Simulation summary

Formula	Space group	Case	Method	Net spin on the atom (in its Voronoi cell) [electrons]
monoclinic HfO2	-	silicon–silicon complex (Si_Hf–Si_Hf), charge +1, spin 1/2, about C1 symmetry, nucleus: Hf with 7 O at 2.03 to 2.27 Å, 3.39 Å from the atom with the most spin	r2SCAN on HSE06 geometries	-0.001
4H-SiC	P63mc, no. 186	carbon–silicon complex (C_Si–Si_C), 4H polytype, charge +1, spin 1/2, on the hexagonal site of C and the quasi-cubic site of Si, about Cs symmetry, nucleus: C with 4 Si at 1.85 to 1.90 Å, 3.2 Å from the atom with the most spin, mean of 2 alike	r2SCAN on HSE06 geometries	0.026